Calculated properties

We ran PBEsol on the (010) surface of AcBr2I (Cmcm) (12.2 Å film) and found that its electron affinity (EA) is 3.5 eV. We ran r2SCAN+SOC on Nb substituting for Ta in TaIrCoAl (P4mm) (1 in 8) (remark: doubtful: it includes the strain energy of another functional's geometry) and found that its ΔE_sub is 0.1 eV.